Formula & Space group & System & Theory & Remark & Result \\
\hline
amorphous HfO2 with 6.7 OH per nm², then with OH replaced by Cl at 0.8 per nm² & - & recoil ejection of HfCl from the surface, outward normal recoil of the entire HfCl group, E = 14.72 eV (6 Hf-O bonds to the substrate, Hf depth 2.19 Å from the topmost atom), 1.19 nm² lateral cell, 0 K, 1 trajectory, ejected fragment = kicked atoms + ligands carried along − any that split off & r2SCAN molecular dynamics & may be off, as the trajectory didn't conserve energy well; a learned potential made the glass & Δz of the departing fragment at 14.8 fs 0.53 angstrom; Δz of the departing fragment at 29.8 fs 1.00 angstrom; Δz of the departing fragment at 47.8 fs 1.51 angstrom; Δz of the departing fragment at 68.8 fs 2.04 angstrom; Δz of the departing fragment at 88.3 fs 2.51 angstrom; Δz of the departing fragment at 116.8 fs 3.02 angstrom \\
OH-terminated α-cristobalite SiO2(101) bearing 4.9 single Si–OH groups per square nanometer & - & surface O atom (bonded to H and Si, and to Co of the adsorbate; level with the adsorbate-free surface's top heavy atom) beside the adsorbed product of the step O-H* + Co(iPr-amd)2 → O-Co(iPr-amd)* + HiPr-amd (iPr-amd = N,N'-diisopropylacetamidinato), adsorbate coverage of 0.61 per nm² & HSE06 ΔSCF on r2SCAN+rVV10 geometries & its lab check passed, but had no case like this; the product may have lower forms & BE(O 1s) relative to E_vac of the surface prior to adsorption (single-line experimental calibration) 539.26 eV; O 1s binding energy shift relative to the substrate peak 1.31 eV \\
detachment of the CCHCHCHCH ring from Ru(cyclo[CCHCHCHCH])(C2H5)(CO)2* on Ru(10-11), with the ring and Ru(C2H5)(CO)2 both remaining adsorbed & - & - & rev-vdW-DF2 & - & Ru-C separation at the saddle point for the dissociating bond 3.21 angstrom; absolute value of the transition-state imaginary frequency, frozen slab 79 cm-1; net Bader charge on the adsorbate in the activated complex -1.25 e; E_ZPE(TS) − E_ZPE(IS) -0.05 eV \\
rearranged form of fluorinated α-Al2O3(1-102), with terminal F and bridging F, after replacing 2.5 O per nm² by 2 F each & - & A = 1.22 nm² per surface cell & r2SCAN+rVV10 & a rebuilt layer, which a real surface needn't reach; from a provisional projection & bond-averaged ICOHP before surface treatment for the surviving backbonds to F and O of a surface Al atom to which the treatment attaches 1 new F -5.42 eV; ICOHP averaged over the intact back bonds from surface Al carrying 1 added F to its F and O neighbors, after modification -4.96 eV \\
4H-SiC & P63mc & nearest-neighbor Sc_Si–Cl_C pair, 4H polytype, charge +1, spin 1/2, on the quasi-cubic site of C and the quasi-cubic site of Si, about Cs symmetry, nucleus: C with 4 Si at 1.87 to 1.89 Å, 3.1 Å from the atom with the most spin & r2SCAN on HSE06 geometries & - & Voronoi atomic spin population ρ 0.028 electrons \\